Simulation summary

the reaction I2* → 2 I* on Si-terminated CoSi2(111) | optB88-vdW//rev-vdW-DF2 (remark: not checked against measurements) | ΔE_rxn (species adsorbed separately) -1.59 eV
GaMe3 adsorbed on Si(100)-(2×1), with one Cl on each dimer atom, molecular adsorption, coverage 0.85 nm⁻² | CCSD(T)-corrected RPA+rSE//r2SCAN+rVV10 (remark: not checked against measurements; at best metastable, as a reacted form is lower in r2SCAN+rVV10) | adsorbate binding energy Eb (more negative = stronger binding) -0.36 eV
3C-SiC, Fe interstitial defect (Fe_i) | r2SCAN with HSE06 band edges + a polaron self-interaction correction (remark: a lower state may be missing; a charge may not be stable) | ZPL position for hole capture by a center of charge +1 1.41 eV | relaxation energy for hole capture in charge state +1 0.26 eV | ⟨ħω⟩ (h⁺ capture, initial q = +1) 92 meV | lower limit of the Huang-Rhys parameter for hole capture at q = +1 2.8 | classical barrier ΔEb for non-radiative hole capture in the +1 charge state 1.27 eV | spectral width of the emission at T = 300 K (h⁺ capture, initial q = +1) 0.38 eV
the aqueous cleavage of the Si-N bond of SiF3-NHSiH3 (a cluster model of silicon nitride) by OH⁻, 3 further explicit waters, etchant at 1 mol/L, associative path | r2SCAN-D4/SMD//B3LYP-D4 (remark: this method missed its lab check; in ωB97M-V/SMD it lies below a neighboring minimum, so is no barrier from that side) | TS3 free energy referenced to the free reactants (H transfer, 25 °C) -32.6 kJ mol⁻¹
the aqueous cleavage of the In-P bond of In(OH)2(H2O)-PH2 (a cluster model of InP) by HF, no further explicit waters, etchant at 1 mol/L, a path on which the metal first binds the new group | ωB97M-V/SMD//B3LYP-D4 (remark: this method missed its lab check; includes the metal's uptake of water; the metal may hold too few waters) | complexation free energy at 25 °C (reactant complex minus separated reactants) -27.5 kJ mol⁻¹ | Gibbs energy of the first transition state relative to the separated reactants (2 H transfers, 25 °C) 60.7 kJ/mol | Gibbs energy of the first intermediate relative to the separated reactants (with the bond whole and no new group other than water on the metal, 25 °C) 21.7 kJ/mol | free energy of the second transition state (In–F bond formation and hydrogen transfer) with respect to the isolated reactants at 25 °C 44.2 kJ mol⁻¹ | second-intermediate free energy referenced to the free reactants (bond not yet broken, entering group other than water bonded to the metal, 25 °C) -8.0 kJ mol⁻¹ | ΔG(TS3, In–P cleavage) vs. separated reactants at 25 °C 8.5 kJ mol⁻¹
HfZrO4 (space group Pc), interstitial H next to interstitial O, polar orthorhombic phase, Hf and Zr in alternate (001) planes, charge 0, spin 1/2, about C1 symmetry, nucleus: Hf with 7 O at 2.02 to 2.25 Å, 2.08 Å from the atom with the most spin | DD-PBE0 on HSE06 geometries (remark: this charge is never the stable one) | integrated spin magnetization in the atom's Voronoi volume -0.013 electrons
a Ga dangling bond (backed by three N) near the interface of Si3N4 on the polar faces of Al0.25Ga0.75N, 0.6 Å into the Al0.25Ga0.75N from interface 1, the metal face, (0001), of Al0.25Ga0.75N against Si3N4, total charge 0, reaction: Ga• + H2 → Ga-H + H | LC-ωPBE (remark: one path at one site in one model; the released atom ends up bonded, not free; an end point may not be fully relaxed; not checked against measurements) | energy of the final state with respect to the neutral dangling bond plus free H2 0.99 eV | ΔE of reaction, isolated reactants to isolated products 0.89 eV
amorphous ternary oxide containing indium and zinc in a mole ratio of 1 to 1, O atom (bonded to 3 In and 1 Zn; 2.63 Å from the defect) at interstitial H (charge -1; as H on metal; nearest metals In at 1.8 Å, Zn at 1.9 Å, In at 2.5 Å, In at 2.8 Å and Zn at 2.8 Å) | r2SCAN (remark: not checked against measurements; a learned potential made the glass; usually not the lowest form at this charge; without the cell's charged background, about 0.2 eV higher per unit of positive charge; with the core hole its sign may differ) | initial-state contribution to the O 1s binding energy shift from the average over O atoms in the defect-free film -0.17 eV | initial-state O 1s core-level binding energy shift relative to the same atom in the defect-free structure -0.12 eV
borophosphosilicate glass with three B and two P to 14 Si (modelled as Si28B6P4O75), one HF molecule, at one cell's bottleneck, in a ring of 8 Si, 2 B and 10 O atoms, centred 2.28 Å from the nearest atom of the undisturbed glass, closest contact H to O 1.49 Å | r2SCAN on r2SCAN+rVV10 geometries (remark: not checked against measurements; the glass is a bond-switching model; for the intact gas, which may also react with the glass) | gas permeation barrier, taken as the maximum insertion energy along the easiest path through the glass with respect to the free gas 0.31 eV | percolation barrier for diffusion through the glass, measured from the deepest site 0.92 eV
InGaZnO4 (space group P2/m), Ag-for-Ga substitution (AgGa), cation-ordered structure, total magnetic moment 1 μB for q = +1 and 0 μB for q = 0 | HISS (remark: such values missed their lab check) | emission linewidth at 0 K for electron capture by the +1 charge state 0.47 eV
gaseous dicobalt octacarbonyl (Co2(CO)8), Co atom (bonded to 5 C and Co; one of 2 alike), free gas-phase molecule | r2SCAN+rVV10 | smallest bond length d(Co–C) 1.78 Å | d_max(Co–C) 1.94 Å | bonded Co–Co distance 2.51 Å
[TeO2(OH)4]²⁻ dissolved in water, octahedral, S = 0 | ωB97M-V/SMD//B3LYP-D4 with no outer waters | min. WBI(Te=O) 0.83 | WBI_max(Te=O) 0.87 | Wiberg index for the tellurium–hydroxide bond 0.49